scandium vanadium carbide (Sc3VC4) in Immm / DFT-r2SCAN / 3d orbital population per Sc atom (occupied states): 1.8 / centroid of the occupied Sc 3d PDOS (EF = 0): -2.73 eV / 3d orbital population per V atom (occupied states): 3.8 / centroid of the occupied V 3d PDOS (EF = 0): -1.96 eV / 2p orbital population per C atom (occupied states): 3.4 / centroid of the occupied C 2p PDOS (EF = 0): -4.24 eV
cesium lead manganese chloride (CsPb2MnCl8) in P-1 / r²SCAN+U+rVV10 / 5p orbital population per Cs atom (occupied states): 6.0 / centroid of the occupied Cs 5p PDOS (E_VBM = 0): -6.16 eV / 6s orbital population per Pb atom (occupied states): 2.0 / centroid of the occupied Pb 6s PDOS (E_VBM = 0): -5.95 eV / 6p orbital population per Pb atom (occupied states): 1.2 / 3d orbital population per Mn atom (occupied states): 5.1